Ag (silver) (space group C2/m), neutral silver vacancy (V(Ag)) (site 2 of 2), supercell of 27 atoms by DFT (LDA) → density of states within about 0.4 eV of the Fermi energy 0.256 states/eV per atom
RuNi₂AgAl₄ (space group R3̄m), silicon substituting for aluminum (Si(Al)) (next to 1 Ag, 6 Al, 4 Ni and 3 Ru), doped with 25% silicon by DFT-PBE → density of states within about 0.4 eV of the Fermi energy 0.357 states/eV per atom
NbWCN (space group P3m1), hafnium substituting for tungsten (Hf(W)), 1 in every 9 substituted by DFT (r2SCAN) → density of states within about 0.4 eV of the Fermi energy 0.299 states/eV per atom
YTi₂Ga₄ (space group I4/mmm) by rSCAN → density of states within about 0.4 eV of the Fermi energy 0.727 states/eV per atom
FeB-type zirconium monosilicide, neutral zirconium monovacancy (V(Zr)), supercell of 32 atoms by DFT-PBEsol → density of states within about 0.4 eV of the Fermi energy 0.400 states/eV per atom
PdSe₂ (palladium diselenide) (space group Pbca) by rVV10 → density of states within about 0.4 eV of the Fermi energy 0.597 states/eV per atom
YBiSe₂ (space group P4/mmm) by DFT (LDA) → density of states within about 0.4 eV of the Fermi energy 0.585 states/eV per atom
AgCu2Al3 (space group P2/m), neutral Ag vacancy, 36-atom cell by WC → density of states within about 0.4 eV of the Fermi energy 0.324 states/eV per atom
CoNiCuAl (space group I-4m2) by DFT-PBEsol → density of states within about 0.4 eV of the Fermi energy 1.094 states/eV per atom, spin polarization near EF -43.50 %, largest local spin magnetic moment μ_spin 0.700 μB
hcp ruthenium, substitutional cobalt (Co(Ru)), doped with 4.17% cobalt by DFT (LDA) (remark: doubtful: the k-mesh, or the interpolation on it, may be too coarse) → density of states within about 0.4 eV of the Fermi energy 0.870 states/eV per atom
Nb₃S₄ (space group P6₃/m) by r2SCAN+SOC → density of states within about 0.4 eV of the Fermi energy 0.423 states/eV per atom
Tl₂WCl₆ (space group Fm3̄m), neutral hydrogen interstitial (Hᵢ), supercell of 36 atoms by r2SCAN+SOC (remark: doubtful) → density of states within about 0.4 eV of the Fermi energy 0.705 states/eV per atom